First-principles data

Ti in place of Si at the WSi2(110) (tetragonal) / TaN(0001) (WC-type, Ta-terminated) coincidence interface, substituting at the Si site of greatest compression, areal density one solute per 0.71 nm², 4:9 cell matching, rotation angle 0.2°, TaN in-plane strains of 3.1% and 2.3%; r2SCAN (remark: not checked against measurements; an idealized interface, with no sites tried inside the TaN); ΔE_seg from a substitutional site in bulk WSi2 (negative = attractive): 0.03 eV
Ti substituting for W at the coincidence interface of tetragonal WSi2(110) with Ti-terminated TiN(111), solute coverage 1 atom per 0.71 nm², 4:9 coincidence cell, 0.2° rotation, TiN strained 1.2% and 0.4%; PBEsol (remark: not checked against measurements; an idealized interface, with no sites tried inside the TiN); energy of the solute at its most stable segregation site minus that on a substitutional site in bulk WSi2: -0.01 eV
Al on the W site at the (114)[1-10] symmetric tilt grain boundary in C11b WSi2, solute swapped for a W atom 0.6 Å from the plane of the boundary, one per 0.82 nm² of boundary area; r2SCAN (remark: not checked against measurements); ΔE_seg from a substitutional site in bulk WSi2 (negative = attractive): -1.78 eV
W-site Cu substitution at the coincidence interface joining tetragonal WSi2(110) to Si-terminated 3C-SiC(111), substituting at the W site of greatest compression, areal density one solute per 0.71 nm², 4:9 cell matching, rotation angle 0.2°, SiC in-plane strains of -1.7% and -2.5%; r2SCAN (remark: not checked against measurements; an idealized interface, with no sites tried inside the SiC); ΔE_seg from a substitutional site in bulk WSi2 (negative = attractive): -1.23 eV